(0001)-oriented wurtzite AlN between shorted (110)-oriented tungsten electrodes, 8 cation planes thick, bcc W strained to fit the film, abrupt single-domain model, polarized from bottom to top, with one N vacancy in the layer of cation plane 3 from the bottom, one per 42 Å², neutral cell; r2SCAN+rVV10 (remark: not checked against measurements); shortest vacancy–N distance after geometry optimization: 3.00 Å; shortest vacancy–Al distance after geometry optimization: 1.89 Å